Computed values

[r²SCAN molecular dynamics] reconstruction of clean monoclinic HfO2(001) in which 2 Br were then put in place of O at 0.9 per nm², recoil ejection of Br from the surface, momentum imparted along the outward normal to the topmost atom, Br, held to the surface by 1 Br-Hf bond, 1.06 nm² surface cell at 0 K (remark: not checked against measurements): estimated final outward KE of ejected Br following a recoil of 6.36 eV = 0.49 eV, estimated final outward KE of ejected Br following a recoil of 7.43 eV = 1.52 eV